{"formula": "SnBa3P3", "sg": "P2_1/c, No. 14", "case": "H_i", "xc": "r2SCAN+rVV10 with HSE06 band edges", "(1+/1-) CTL above the VBM [eV]": 0.61, "(1+/1-) CTL below the CBM [eV]": 0.77}
{"formula": "double perovskite ReLa2LiO6(001) surface", "case": "outermost layer 2 O, subsurface LiRe and, on the other side, outermost layer La2O2, subsurface 2 O", "xc": "DFT (r2SCAN)", "surface energy γ̄ (mean of top and bottom surfaces) [J/m2]": 1.02, "half the trace of the mean surface stress tensor (tensile positive) [N/m]": 0.8}
{"formula": "SrGaGeH", "sg": "P3m1", "case": "(10-10) surface, ending in Sr over Ge, from the bulk band edges", "xc": "hybrid DFT (HSE06)", "ionization potential [eV]": 2.3}
{"formula": "LaSbS2Br2", "sg": "P2_1/c, No. 14", "case": "V_Sb, 4e site (0.23, 0.66, 0.95)", "xc": "r2SCAN+rVV10 with HSE06 band edges", "(1+/1-) CTL above the VBM [eV]": 0.94, "(1+/1-) CTL below the CBM [eV]": 2.04, "(1-/3-) CTL above the VBM [eV]": 2.14, "(1-/3-) CTL below the CBM [eV]": 0.85}
{"formula": "Ba8Sb4H2O", "sg": "I4/mmm", "case": "(101) surface, ending in Ba over Sb, Ba and H, from the bulk band edges", "xc": "hybrid DFT (HSE06)", "ionization potential [eV]": 2.7}
{"formula": "defect chalcopyrite Ga2ZnS4", "case": "Mg_Ga, 2b lattice site, (x, y, z) = (0, 0, 0.5), growth limit where this defect forms most easily", "xc": "r2SCAN with HSE06 band edges", "remark": "further charges may be stable", "ΔHf (EF = E_VBM + Eg/2) [eV]": 0.44}
{"formula": "Zn11Sr(101) surface", "sg": "I4_1/amd, No. 141", "case": "outermost layer a half layer of Zn, subsurface 2 Zn", "xc": "DFT (r2SCAN)", "direction-averaged surface stress (tensile positive) [N/m]": 1.2}
{"formula": "anatase TiO2(101) surface", "sg": "I4_1/amd, No. 141", "case": "outermost layer O, subsurface Ti, from the bulk band edges", "observed": "TiO2 (anatase, I41/amd): electron affinity = 4.1 eV (conduction band minimum relative to vacuum)", "xc": "hybrid DFT (HSE06)", "CBM depth below vacuum [eV]": 4.7}